First-principles data

When a missing O atom next to interstitial H in monoclinic HfO2 (charge -2, spin 1/2, on the O site with 4 Hf at a mean 2.20 Å, about C1 symmetry, nucleus: Hf with 6 O at 2.06 to 2.26 Å, 3.38 Å from the atom with the most spin) is calculated with hybrid DFT (HSE06) (remark: hardly checked against measurements for such a metal; the orbital term is left out, and may be large; the isotropic part lacks core polarization), the ¹⁷⁷Hf HFC principal value A_ii (lowest in magnitude) is 75.1 MHz, the intermediate-magnitude principal value of the ¹⁷⁷Hf hyperfine tensor is 80.4 MHz and the principal component of A(¹⁷⁷Hf) with the largest absolute value is 97.8 MHz.